Simulation summary

GGA-PBEsol gives the (100) surface plane of CaMnSb2 [#129] (thickness t = 6.4 Å) (remark: not the ground state) a ⟨d_NN⟩ of 2.811 Å, a film thickness measured between the outermost atomic centers of 4.559 Å and a smallest interatomic separation of 2.519 Å.
HSEsol predicts that ordered Ba0.5Ca0.5Mg2Bi2 [#65] (remark: doubtful: the gap is so narrow that the bands may be crossed or inverted) has a theoretical bandgap of 0.13 eV.